Calculated properties

Task: estimate the HSE06 result for K2Er4Cu4S9 (space group C2/m) (remark: 4f levels left out).
Answer: theoretical smallest direct gap 2.07 eV